DFT results

At the PBEsol+SOC level, orthorhombic NiPt₂Cu₃ in Pmmm shows a DOS within ~0.2 eV of EF of 0.875 states/eV per atom, a maximum spin magnetic moment on a single atom of 0.548 μB and a maximum magnitude of the site-projected orbital moment of 0.058 μB.